| Compound | Space group | Functional | Result |
|---|---|---|---|
| AlV3 | No. 123 | r²SCAN | unscreened Drude ħω_p 2.51 eV; minimum unscreened plasma energy over polarizations 2.27 eV; lowest-energy plasmon 18.42 eV; solar-weighted absorptance of an optically thick sample 44 %; fraction of daylight transmitted by a 10-nm-thick film 17 %; width of the hyperbolic region 0.00 eV |
| Eu2B5O9Br | No. 34 | r²SCAN | effective electron mass in the a direction 0.60 m0; effective electron mass in the c direction 0.65 m0; electron m* (∥ b) 0.67 m0 |
| RbKSiOSeS | P-1 | r2SCAN+rVV10 | Si–O nearest-neighbor distance 1.70 Å; Si–S nearest-neighbor distance 2.06 Å; Si–Se nearest-neighbor distance 2.22 Å; K–O nearest-neighbor distance 2.67 Å; Rb–O nearest-neighbor distance 2.90 Å |
| BaNa2Rb2F7 | No. 12 | r2SCAN shifted to the HSE06 gap | n(0) 1.79; high-frequency dielectric constant 3.20; refractive index at a wavelength of 589 nm 1.69; birefringence Δn at long wavelengths 0.779; birefringence Δn at 589 nm 1.606; direct absorption onset at α = 1 μm⁻¹ 1.39 eV |